Computed values

PbCdSe2 (P63mc), (10-10) surface, 3.7 Å film
functional: HSE06@PBE
ionization potential: 5.5 eV